Simulation summary

Task: estimate the rev-vdW-DF2 result for solid Ga2(NMe2)4(Me)2 (molecular crystal, SG P21/c, 4 f.u./primitive cell, disordered structure treated as ordered) (remark: this method missed its lab check on differences between like compounds; melting and decomposition are ignored; this method overstates metal-organics' vapor pressures, on average over tenfold; this functional's sublimation energies depend on the pseudopotentials).
Answer: log10 of the 25 °C saturation vapor pressure in Pa -0.8, log10 of the 75 °C saturation vapor pressure in Pa 1.8, log10 of the 125 °C saturation vapor pressure in Pa 3.8 and T_subl at p_sat = 1 Torr 355 K

Q: What does RPBE give for a lone C ad-atom on Ni(111) (remark: the same calculation in r2SCAN+rVV10 missed its lab check on barriers)?
A: The hopping diffusion barrier E_hop along the lowest-barrier direction is 0.303 eV.

Task: estimate the r²SCAN-D4/SMD//B3LYP-D4 result for the wet-etch step in which HCl in water breaks the Ga-Sb bond of the GaSb cluster model Ga(OH)₂(H₂O)-SbH₂ (pathway with the new ligand coordinating to the metal first, 3 additional explicit waters, preformed etchant complex at 1 mol/L) (remark: this method missed its lab check; the change with temperature is unreliable; the metal has fewer neighbors than in many solids, so may react far more easily than its film; the metal may hold too few waters; ωB97M-V's barriers on metals are below measured ones).
Answer: per-bond log10 TST rate (rate in s⁻¹) for 1 M preassociated etchant at T = 80 °C -0.6

Task: estimate the LAK on r²SCAN geometries result for an O atom (bonded to 1 In and 3 Zn; 2.95 Å from the defect) at an O vacancy holding one H (charge +1; as H on metal; the missing O was bonded to 1 In and 3 Zn; nearest metals In at 1.9 Å, Zn at 2.0 Å, Zn at 2.0 Å, Zn at 2.3 Å and Zn at 3.4 Å) in amorphous In-Zn oxide (In:Zn = 1:3) (remark: such values missed their lab check; a learned potential made the glass; includes a lasting rearrangement of the glass).
Answer: C_Q (e²qQ/h) of ¹⁷O 2.62 MHz

Q: What does r²SCAN give for interstitial O in amorphous Ga-Zn oxide (Ga:Zn = 1:2) (at a site where it rests at charge 0 as a peroxide ion, with O bonded to Ga at 1.95 Å, Zn at 2.07 Å, Zn at 2.25 Å, and O bonded to Zn at 2.07 Å, Zn at 2.09 Å) (remark: a learned potential made the glass; not checked against measurements, and a related check on crystals missed; a single hole may be bound too weakly; one site in one model)?
A: The effective U parameter (correlation energy) is 0.18 eV.

Q: What does ωB97M-V//ωB97X-D3(BJ) give for the gas-phase ion-pair formation e⁻ + SiMe3(OH) → SiMe3⁺ + OH⁻ + e⁻ (remark: not checked against measurements)?
A: The Eth (thermochemical, 0 K) is 9.99 eV.

Q: What does PBEsol give for the band of the bend of SiH bonded to two Ge and Si (2 modes per cell) at the reacting site after the step GeH4(g) → GeH3* + H* (at the two atoms of one dimer (bare Si and bare Si)) on clean Si0.5Ge0.5(001)-2×1 (cell area 2.5 nm²) (remark: the product may have lower forms)?
A: The mean harmonic wavenumber weighted by IR intensity is 573 1/cm.

Task: estimate the r²SCAN result for a free-standing (100) nanofilm (thickness 2.93 nm) of PtAl [P2₁3] (slab of 24 atomic layers ending in Al/Pt on each side, both truncated 0.92 Å above the next Al/Pt plane, 300 K, current flow along the in-plane <100> axis of higher conductance, resolved by atomic-sphere projection).
Answer: relative contribution of atomic layer 13 from the top (aluminum and platinum) to the ballistic conductance 2.6 %, relative contribution of atomic layer 14 from the top (aluminum and platinum) to the ballistic conductance 3.1 %, relative contribution of atomic layer 15 from the top (aluminum and platinum) to the ballistic conductance 2.8 %, relative contribution of atomic layer 16 from the top (aluminum and platinum) to the ballistic conductance 2.9 %, relative contribution of atomic layer 17 from the top (aluminum and platinum) to the ballistic conductance 3.2 % and relative contribution of atomic layer 18 from the top (aluminum and platinum) to the ballistic conductance 3.6 %

Task: estimate the transition-state theory on rev-vdW-DF2//r²SCAN+rVV10 result for bis(dimethylamino)dimethylsilane adsorbed on clean Ru(0001) (1.01 nm² supercell) (remark: this method missed its lab check on desorption).
Answer: activation energy of non-dissociative desorption at 250 °C (Arrhenius) 1.58 eV, log10 of the rate constant for non-dissociative desorption in s⁻¹ at 150 °C 1.7, log10 of the rate constant for non-dissociative desorption in s⁻¹ at 250 °C 5.3, log10 of the rate constant for non-dissociative desorption in s⁻¹ at 350 °C 7.8 and log10 of the rate constant for non-dissociative desorption in s⁻¹ at 450 °C 9.5

Task: estimate the HISS result for amorphous InGaZnO₄ with one O atom replaced by F (O site originally coordinated by Ga (1.82 Å), Zn (2.01 Å) and In (2.11 Å), EF at the CBM, referenced to ½F₂ and ½O₂) (remark: a learned potential made the glass; not checked against measurements; one site in one model; the ion has left its site, so it's more like an interstitial near a neutral vacancy).
Answer: ΔEf (charge -1) -0.13 eV

Q: What does ωB97M-V//ωB97X-D3(BJ) give for the gas-phase dissociative ionization e⁻ + TiCpMe → TiMe⁺ + Cp + 2 e⁻ (remark: not checked against measurements; unsure, as CCSD(T) disagrees)?
A: The Eth (thermochemical, 0 K) is 10.59 eV.

Task: estimate the r²SCAN+rVV10 result for polar orthorhombic (Pca21) HfO2 with Lu on 6.25% of the cation sites and Nb on 6.25% of the cation sites (stress-free, one quasi-random Hf28Lu2Nb2O64 cell) (remark: not checked against measurements).
Answer: a 5.235 angstrom, lattice constant b 5.023 angstrom and c lattice parameter 5.049 angstrom